Relaxed structures from a DFT study of the reaction SiH3N(CH3)2* → SiH2N(CH3)2* + H* on Si-terminated MnP-type RhSi(011) (axes b < a < c) precovered with 3.8 CH2CHCH2 per nm²

They can include metastable forms and reference structures, such as a clean host or a free molecule. Learned potentials proposed many of the starting structures, and made any amorphous part.

A slab (C18H30Rh48Si48), relaxed in rev-vdW-DF2 with the first 48 atoms held:
144
Lattice="13.2151 0 0 -5.5688 11.9845 0 0 0 25" pbc="T T F"
Si 12.645 1.027 6
Si 5.431 1.414 6
Si 7.949 4.023 6
Si 0.735 4.41 6
Si 3.253 7.019 6
Si 9.255 7.406 6
Si -1.443 10.016 6
Si 4.559 10.403 6
Rh 10.353 0.718 6.726
Rh 1.421 2.201 6.726
Rh 5.657 3.714 6.726
Rh 9.94 5.197 6.726
Rh 0.961 6.71 6.726
Rh 5.244 8.194 6.726
Rh -3.735 9.707 6.726
Rh 0.548 11.19 6.726
Rh 3.475 0.243 6.992
Rh 7.711 1.756 6.992
Rh -1.221 3.239 6.992
Rh 3.015 4.752 6.992
Rh 7.298 6.235 6.992
Rh -1.681 7.748 6.992
Rh 2.602 9.231 6.992
Rh 6.838 10.744 6.992
Si 3.701 2.543 7.718
Si 9.702 2.93 7.718
Si -0.995 5.539 7.718
Si 5.006 5.926 7.718
Si 7.524 8.535 7.718
Si 0.31 8.922 7.718
Si 2.828 11.531 7.718
Si -4.386 11.918 7.718
Si 0.161 2.173 8.795
Si 6.162 2.559 8.795
Si 8.68 5.169 8.795
Si 1.466 5.556 8.795
Si 3.984 8.165 8.795
Si -3.23 8.552 8.795
Si -0.712 11.161 8.795
Si 5.289 11.548 8.795
Rh 6.848 0.35 9.521
Rh 11.084 1.863 9.521
Rh 2.152 3.346 9.521
Rh 6.388 4.859 9.521
Rh -2.544 6.343 9.521
Rh 1.692 7.856 9.521
Rh 5.975 9.339 9.521
Rh -3.004 10.852 9.521
Rh 4.243 1.394 9.715
Rh -0.464 4.395 9.713
Rh 3.737 5.92 9.735
Rh 8.062 7.384 9.706
Rh -0.962 8.922 9.713
Rh 3.366 10.391 9.715
Rh 7.564 11.922 9.722
Rh 8.447 2.941 9.752
Si 5.777 7.066 10.43
Si 9.098 0.722 10.528
Si 1.956 1.071 10.47
Si 4.428 3.708 10.489
Si 10.431 4.091 10.541
Si -0.289 6.717 10.474
Si 8.254 9.71 10.463
Si 1.075 10.067 10.46
Si 5.686 0.412 11.71
Si 11.632 0.806 11.695
Si 0.949 3.398 11.679
Si 6.979 3.773 11.709
Si 9.495 6.359 11.703
Si 2.236 6.842 11.705
Si 4.737 9.457 11.663
Si -2.458 9.791 11.718
Rh 3.319 0.169 12.203
Rh -1.376 3.188 12.194
Rh 2.974 4.596 12.245
Rh 7.12 6.14 12.192
Rh -1.67 7.559 12.224
Rh 2.431 9.176 12.197
Rh 6.848 10.549 12.207
Rh 7.734 1.567 12.29
Rh 0.689 1.119 12.414
Rh 4.996 2.589 12.439
Rh 0.322 5.601 12.409
Rh 4.516 7.152 12.377
Rh 8.83 8.57 12.407
Rh -0.203 10.106 12.385
Rh 4.11 11.596 12.483
Rh 9.179 4.114 12.657
Si 6.537 8.304 13.012
Si 5.204 4.93 13.206
Si 10.029 1.925 13.347
Si 2.696 2.299 13.25
Si -1.892 5.327 13.289
Si 0.508 7.942 13.296
Si -4.157 10.922 13.279
Si 1.801 11.269 13.287
C 2.967 4.617 14.48
H 8.697 6.114 14.563
H 2.237 5.41 14.664
H 7.372 4.085 14.82
C 9.224 5.178 14.78
H 5.658 10.748 14.79
H 11.784 1.271 14.873
C 2.468 3.245 14.901
C 8.459 4.026 14.899
C 4.372 5.023 14.929
H -1.848 8.528 15.001
C 10.728 1.483 15.118
H 1.383 3.261 15.098
C 10.679 5.317 15.101
C 1.245 11.415 15.145
C 0.879 7.811 15.185
C -3.942 10.714 15.185
H 4.41 0.793 15.32
H 4.396 6.077 15.258
H 1.861 8.301 15.332
H 0.352 10.789 15.28
C 6.536 0.852 15.418
C 5.308 1.404 15.438
H 8.85 3.163 15.436
H 1.064 6.739 15.397
H -4.25 9.675 15.404
H -2.865 10.805 15.403
C 4.806 11.002 15.428
H 7.401 1.51 15.546
H 5.176 2.465 15.633
H 11.086 4.444 15.632
C 10.062 0.295 15.708
H 4.777 4.399 15.741
H -2.3 6.236 15.654
H 10.714 2.349 15.796
H 2.976 2.831 15.783
H 4.242 10.164 15.844
H 2.061 11.007 15.76
H 7.386 11.583 15.918
C -1.391 8.612 15.993
C -4.74 11.681 15.986
C -0.103 8.321 16.197
H 9.213 0.493 16.373
C 1.336 0.652 16.773
H -2.029 8.947 16.813
H 2.415 0.774 16.899
H 0.298 8.436 17.213
H 0.692 1.335 17.328
